DFT results

## Co9P in C2/m
r2SCAN meta-GGA results
volume per atom: 10.8 A^3/atom

## MnPd3Ge in P4/nmm
DFT (PBE) results
D_calc: 9.26 g/cm^3
energy above the convex hull of competing phases: 73 meV/atom
cohesive energy Ec: 4.12 eV per atom
density of states at the Fermi energy: 0.38 per eV per atom

## Lu2TaO4(AsO4) in I-4
r2SCAN meta-GGA results
energy above the convex hull of competing phases: 5 meV/atom

## PbLuAgF6 in P-6
PBE0 results
volume per atom: 13.8 A^3/atom

## ReAlGe in I4mm
r2SCAN meta-GGA results
volume per atom: 14.2 A^3/atom

## AgI2 in R-3m
r²SCAN+rVV10 results
net magnetic moment μ: 0.00 Bohr magnetons per atom

## Cs2TlCuF6 in Fm-3m
r2SCAN meta-GGA results
D_calc: 5.85 g/cm^3
energy above the convex hull of competing phases: 26 meV/atom

## Ba2MgCl6 in P21/c
HSE06 hybrid DFT results
calculated smallest valence-to-conduction band separation at the same k-point: 6.99 eV

## Lu3AuAl5 in P-62m
r2SCAN meta-GGA results
D_calc: 8.04 g/cm^3
cohesive energy Ec: 4.44 eV per atom
density of states at the Fermi energy: 0.33 per eV per atom

## RbTcF4 in C2/c
r²SCAN+rVV10 results
formation energy per atom: -2.53 eV per atom

## zavaritskite (bismuth oxyfluoride)
r²SCAN+D4 results
D_calc: 9.40 g/cm^3
energy above the convex hull of competing phases: -28 meV/atom
experimental value: density = 9.21 g/cm³ (zavaritskite, from X-ray cell)

## Pt5Ga2Si in Pbam
DFT (PBE) results
formation energy per atom: -0.56 eV per atom

## Na3CoF6 (sodium hexafluorocobaltate(III)) in P2_1/c
r²SCAN+U results
remark: the magnetic order is undecided
max. atomic moment: 3.16 Bohr magnetons
net magnetization: 0.00 T
lowest energy among non-FM spin configurations, referenced to FM: 0.0 meV per magnetic atom

## GdMg8Ru in P4/mmm
r2SCAN meta-GGA results
volume per atom: 22.0 A^3/atom

## YPt2Ga3 in Cmmm
r2SCAN meta-GGA results
D_calc: 10.91 g/cm^3
cohesive energy Ec: 4.80 eV per atom
density of states at the Fermi energy: 0.29 per eV per atom

## BaCaP2O6 in P312
r²SCAN+rVV10 results
formation energy per atom: -2.89 eV per atom

## NbSe2Cl2 in C2/m, gap: HSE06, wavelength: 589, thickness: 500
r²SCAN+rVV10 with independent particles and HSE06's gap, at long wavelengths results
static refractive index in the independent-particle approximation: 2.60
static birefringence Δn (IPA): 0.227

## Y2Zr4CN2 in P-3m1
rev-vdW-DF2 results
formation energy per atom: -1.05 eV per atom

## RbAgS in P4/nmm
HSE06 hybrid DFT results
calculated smallest valence-to-conduction band separation at the same k-point: 1.69 eV

## SrFeO(BO3) in P-6
r²SCAN+U results
max. atomic moment: 3.84 Bohr magnetons
net magnetization: 0.00 T
lowest energy among non-FM spin configurations, referenced to FM: -133 meV per magnetic atom

## Pb2ZnOsO6 in C2/m
r2SCAN meta-GGA results
net magnetic moment μ: 0.20 Bohr magnetons per atom

## AgAuSe3 in C2/c, NSP calculation
r²SCAN+rVV10 results
volume per atom: 24.2 A^3/atom

## LuAuSe2 in C2/m
r²SCAN+rVV10 results
volume per atom: 28.0 A^3/atom

## CoRuSe4 in P21/c
r2SCAN meta-GGA results
D_calc: 7.54 g/cm^3
energy above the convex hull of competing phases: 22 meV/atom
cohesive energy Ec: 3.93 eV per atom
density of states at the Fermi energy: 0.25 per eV per atom